Calculated properties

crystal & space group & system & functional & remark & result \\
\hline
gas-phase protolysis MnCp2 + CH3CH2OH → Mn(CH3CH2O)Cp + CpH & - & - & ωB97X-D3(BJ) & - & Mn–O internuclear separation for the new bond in the first-listed product 1.85 Å; MBO of the newly formed Mn–O bond in product 1 0.84; Hirshfeld charge q(Mn) in the first product 0.45 e; length of the new hydrogen–carbon bond in the second reaction product 1.11 Å; Mayer bond index for the H-C bond formed in the second product 0.92 \\
interstitial B at the coincidence interface of Si-terminated CoSi2(111) with Ru(0001) & - & one solute atom per 0.86 nm², matched at 7:13 surface cells, rotated by 5.2°, Ru strained by 2% and 2% & GGA-PBEsol & not checked against measurements; an idealized interface, with no sites tried inside the Ru; it's nearly two separate defects in one place; it has slipped into the other material's first layer & segregation energy from its most stable form, which pushes one Co off its site into an interstice, in bulk CoSi2 (negative if bound) (most stable site) -1.03 eV \\
8-formula-unit perovskite BaTiO₃ supercell with 1 K for Ba and 1 Nb for Ti & - & solid solution modeled by a single SQS, zero applied stress, Cm space group, a ≤ b ≤ c in pseudocubic notation & r2SCAN+rVV10 & not checked against measurements; includes local shifts around the defects & average Ti polar off-centering along a 0.106 Å; mean Ti polar displacement along the b axis 0.106 Å; average polar displacement of Ti along c 0.108 Å \\
wurtzite AlN & P63mc & W on Al's site, charge +1, spin 1, about C3v symmetry, nucleus: N with 4 Al at 1.91 to 1.99 Å and 1 W at 2.72 Å, 2.72 Å from the atom with the most spin & HSE & - & smallest-magnitude principal value of the ¹⁴N hyperfine tensor -0.32 MHz; intermediate-magnitude principal value of the ¹⁴N hyperfine tensor -0.32 MHz; ¹⁴N HFC tensor principal value of greatest magnitude -0.63 MHz; core-polarization correction to the ¹⁴N Fermi-contact hyperfine coupling 0.10 MHz \\
a-InGaO (In:Ga = 1:1) & - & pristine & r²SCAN & such values missed their lab check; a learned potential made the glass & mean size of the quadrupole coupling C_Q of ⁷¹Ga, highest of 8 quenched samples 17.6 MHz; 1σ of the mean absolute ⁷¹Ga C_Q over 8 quenched samples 0.8 MHz \\
amorphous phase of In-Ga-Zn-O with 3:1:2 cation stoichiometry & - & Zn atom (bonded to 4 O; 3.21 Å from the defect) at interstitial H (charge +1; as a hydroxyl; nearest metals Ga at 2.3 Å, In at 2.7 Å, In at 2.7 Å, In at 2.9 Å and In at 2.9 Å) & LAK on r2SCAN geometries & such values missed their lab check; a learned potential made the glass; includes a lasting rearrangement of the glass & ⁶⁷Zn quadrupolar coupling constant C_Q -22.8 MHz \\
TiSi2 & Fddd & free-standing 1.57 nm diameter [100] nanowire, with a the shortest axis and c the longest, 66 atoms per repeat, as Ti22Si44, 300 K, current along the wire & r²SCAN & not checked against measurements; partly reconstructed from the ideal cut & ballistic conductance Gb 10.6 G₀; Sharvin conductance per unit area 0.424 ×10¹⁵ S/m²; area-normalized ballistic conductance relative to bulk 0.633; conductivity ratio σ/σ_bulk assuming equal, constant relaxation times 0.307 \\
rutile SnO2 & P42/mnm & Zn on Sn's site next to a vacancy of O, charge +1, spin 1/2, about Cs symmetry, nucleus: Sn with 6 O at 2.01 to 2.08 Å, 4.72 Å from the atom with the most spin & HSE & the isotropic part lacks core polarization & isotropic component of the tin-119 hyperfine tensor 12.8 MHz; anisotropic ¹¹⁹Sn hyperfine coupling constant b (A∥ = a + 2b) 0.31 MHz \\
Hf on Ga's site near the interface of amorphous HfO2 on amorphous InGa3Zn2O8 & - & 0.7 Å into the amorphous InGa3Zn2O8 from interface 2, at a site bonded to 4 O, Fermi level at the VBM of amorphous InGa3Zn2O8, against hcp Hf and α-Ga & HISS & one site in one model; a hybrid's energy for a metal is a doubtful reference; not checked against measurements & defect formation energy in charge state +1 -7.43 eV \\
elementary step Mo(NH₃)(PF₃)₃* → Mo(NH₃)(PF₃)₂* + PF₃* on the Mo/N termination of β-Mo₂N(001) & - & - & rev-vdW-DF2 & this method puts whole depositions too far uphill & ΔE_rxn (species adsorbed separately) -0.36 eV \\
cubic BN & - & (Mg_B–Mg_B) defect complex, lowest-energy configuration for each charge state & r²SCAN & not checked against measurements & acceptor level (−1/0) above Ev 0.36 eV; pressure coefficient of ε(0/-1) − EV 2 meV/GPa; shift per unit pressure of the (0/-1) trap depth measured from the conduction band edge, EC − ET 1 meV/GPa \\
single Pt atom adsorbed on Ag(110) & - & - & r2SCAN+rVV10 & this method missed its lab check on barriers; the adatom is metastable, as it's lower once it enters or rearranges the surface & second-lowest directional hopping barrier for surface diffusion 2.021 eV; E_exch, barrier for swapping with a top-layer atom 0.258 eV \\
Zn₂SnO₄ (P₄₁₂₂):W_Sn 12.5%, 1.5×10²¹ cm⁻³ & - & neutral dopants in a periodic supercell, undoped r2SCAN lattice parameters, without SOC & r²SCAN & not checked against measurements & calculated forbidden energy gap of the dopant-free host 2.006 eV \\
HfF₄(100) surface & - & reaction Hf(THF)2* + 4 F* → Hf vacancy + HfF4(THF)2(g) at a top Hf atom (originally bonded to 6 F), A = 1.52 nm² per surface cell & HSE06-D3(BJ)//r2SCAN+rVV10 & not checked against measurements & desorption energy of the volatile etch product 3.87 eV \\
SiH₂I₂* → SiHI₂* + H* on Si-terminated IrSi(011) (b < a < c) with 19.1 Ir nm⁻² preadsorbed & - & lateral cell area: 1.57 nm² & RPBE//rev-vdW-DF2 & the saddle has no imaginary mode on a rigid slab; the surface itself rearranges & saddle-point energy with respect to the gaseous reactant -0.19 eV \\
β-Si₃N₄(0001) surface terminated with 6.0 NH₂ and 6.0 NH per nm² & - & band of the N-H stretch of weakly hydrogen-bonded NH bonded to two Si (2 modes per cell) at the reacting site before the step N-H* + SiCl4 → N-SiCl3* + HCl, A_cell = 1.5 nm² & r2SCAN+rVV10 & such values missed their lab check in r2SCAN+rVV10; rough for a hydrogen-bonded group & Morse estimate of the anharmonic vibrational wave number 3222 cm-1 \\
beta-Ga₂O₃ & - & (Al_Ga–Be_Ga) defect complex, charge +1, spin 1, on the Ga site with 4 O at a mean 1.84 Å and the Ga site with 6 O at a mean 2.00 Å, about C1 symmetry, nucleus: Ga with 4 O at 1.81 to 1.93 Å, 3.37 Å from the atom with the most spin & PBEsol on HSE06 geometries & the sign means little, as η is near 1 & CQ(⁶⁹Ga) 26.0 MHz \\
ordered Hf₀.₅Zr₀.₅O₂ & Pc & W_Hf center, polar orthorhombic phase, Hf and Zr in alternate (001) planes, charge -2, spin 1, about C1 symmetry, nucleus: O with 2 Zr at 1.99 to 2.10 Å and 1 W at 2.07 Å, 2.07 Å from the atom with the most spin & r2SCAN on HSE06 geometries & this charge is never the stable one; in a test radical the isotropic part was over 25% off the all-electron value & ¹⁷O Fermi contact term -5.73 MHz; A_dip(¹⁷O) (A∥ = A_iso + 2A_dip) 2.64 MHz \\
gas-phase dissociative electron attachment e⁻ + GaMe(NHtBu) → Ga(NHtBu) + CH3⁻ & - & - & CCSD(T)//ωB97X-D3(BJ) & not checked against measurements & thermochemical threshold at 0 K 1.04 eV \\
InP & - & (O_P–Si_In) defect complex, charge 0, Cs symmetry, atom: the defect's Si, with 1 O and 3 P as neighbours & r²SCAN & - & largest wavenumber from the one-atom partial Hessian (rest of the lattice frozen) 577 cm-1; ν̃_E (intermediate-stiffness axis, all other atoms fixed) 369 cm-1; lowest vibrational wavenumber from the single-atom partial Hessian (all other atoms frozen) 320 cm-1 \\
sulfur vacancy with an added fluorine atom near the interface of amorphous HfO₂ deposited on monolayer WS₂ & - & 1L-WS₂ side of interface 1, defect-interface separation 1.5 Å & HSE06+D3(BJ) & one site in one model; this method missed its lab check & Et − EV (+1/0, ML WS₂) 1.17 eV \\
RhAl & Pm-3m & Sn migration by the vacancy mechanism, on Al's site, paired with a vacancy of Al & RPBE on r2SCAN geometries & not checked against measurements & vacancy–solute binding energy, positive for attraction 0.40 eV \\
wurtzite-structure GaN containing 25 at.% zinc and 8.33 at.% molybdenum relative to total cations & - & fully relaxed, one Ga₃₂Zn₁₂Mo₄N₄₈ SQS, uniform switching through the layered hexagonal (P6_3/mmc) structure & HSE06 on r2SCAN+rVV10 geometries & not checked against measurements; an electronic state is unsure; a structure has almost no gap, so the k-mesh may be too coarse; a structure wasn't relaxed in its final electronic state & barrier height for polarization switching 334.3 meV per formula unit \\
the reaction Rh(acac)3* → Rh(CH3C(O)CHC(CH2)O)(acac)2* + H* on Rh(111) precovered with 15.9 Zn per nm² & - & 1.57 nm² cell, acac: acetylacetonate & harmonic transition-state theory on RPBE//rev-vdW-DF2 & may be too fast, as any rise to the separated fragments isn't counted & log10 of the reactive sticking coefficient at 300 °C -36.6 \\
reaction Ru(PhEt)* + O* → Ru(cyclo[C(CHCH3)CHCHCHCHCH])* + OH* on Ru(10-11) & - & PhEt: ethylbenzene & harmonic transition-state theory on r2SCAN+rVV10//rev-vdW-DF2 & the same calculation in rev-vdW-DF2 missed its lab check on barriers; an adsorbate's ring lies on the surface, and has nearly left its metal; the barrier may be too low, as DFT didn't follow the whole path & log10 of the reverse rate coefficient in s⁻¹ per surface site at 300 °C, for unit coverages of the reacting species -1.1 \\
GaN(101̄0) with one NH₂ on each surface Ga atom and one H on each surface N atom & - & O atom (bonded to Mo; accepting an H bond from N; one of 2 alike) of intact adsorbed MoO2Cl2, 1.01 nm⁻² coverage & r2SCAN on r2SCAN+rVV10 geometries & less sure, as electrons probably drifted into a level that the hole pulls down & Bader charge of O with the core hole (hole charge included) -0.59 e; number of electrons gained by the adsorbate on core-hole formation from Bader analysis, which overestimates the charge transfer 0.23 \\
zircon (ZrSiO₄) & - & (F_O–V_O) defect complex, charge 0, spin 1/2, about Cs symmetry, nucleus: Zr with 7 O at 2.10 to 2.29 Å, 3.01 Å from the atom with the most spin & DD-PBE0 on HSE06 geometries & hardly checked against measurements for such a metal; this charge is never the stable one; the orbital term is left out, and may be large; the isotropic part lacks core polarization & b(⁹¹Zr) (axial hf coupling, A∥ = a + 2b) -3.63 MHz \\
rhombohedral LaAlO₃ & - & Fe_Al center, lowest-energy configuration for each charge state & HSE & rough, as the host's stress is far from linear; the spin is unsure; the supercell may bias an open shell's anisotropy; a doubtful electronic state; it may have changed its form; not checked against measurements & change in defect formation energy at -2% biaxial strain in the (001) plane for charge state +1, with the Fermi level at the VBM 8 meV \\
lutetium-doped tetragonal ZrO₂ (space group P42/nmc) with Lu on 6.25% of its cation sites and compensating vacancies on 1.56% of its O sites & - & in-plane lattice fixed to the polar phase's (001) plane at -2% biaxial strain, most stable orientation of this phase, one Zr₃₀Lu₂O₆₃ special quasirandom structure & r²SCAN & the same calculation in r2SCAN+rVV10 missed its lab check & ΔE relative to the polar Pca2_1 film -2.0 meV per formula unit \\
second transition state in the aqueous cleavage of the Zn-O bond of Zn(OH)(H2O)2-OZn(OH)(H2O)2 (a cluster model of an oxide of In, Ga, Zn or Sn, such as IGZO or ITO) by HF2⁻ & - & 3 further explicit waters, etchant at 1 mol/L, a path on which the metal first binds the new group; at this point: Zn-F forms & B3LYP-D4/C-PCM & - & r(Zn–O_leaving) 1.959 Å; absolute value of the imaginary frequency 105 cm-1; length of the partially formed Zn-F bond 2.431 Å; ∠(incoming group···central atom–leaving group) 87 deg \\
antipolar Pbca phase of HfO₂ with La substituted on 6.25% of the cation sites and 1.56% of the O sites vacant for charge compensation & - & in-plane lattice fixed to the polar phase's (001) plane at -2% biaxial strain, most stable orientation of this phase, one Hf₃₀La₂O₆₃ special quasirandom structure & HSE06 on r2SCAN+rVV10 geometries & not checked against measurements & calculated E_gap (counting any defect levels) 5.21 eV \\
the gas-phase protolysis Al(CH3O)Cl2 + CH3OH → Al(CH3O)2Cl + HCl & - & - & collision-limit rate theory on r2SCAN-D4//ωB97X-D3(BJ) & the same calculation in ωB97M-V missed its lab check on rates; no saddle was found, and the real rate may be far lower; the pair may be trapped as a complex & upper limit to log₁₀ k at 100 °C (high-pressure limit, k in cm³ molecule⁻¹ s⁻¹) -13.5; upper limit to log₁₀ k at 200 °C (high-pressure limit, k in cm³ molecule⁻¹ s⁻¹) -12.9; upper limit to log₁₀ k at 300 °C (high-pressure limit, k in cm³ molecule⁻¹ s⁻¹) -12.5; upper limit to log₁₀ k at 400 °C (high-pressure limit, k in cm³ molecule⁻¹ s⁻¹) -12.2 \\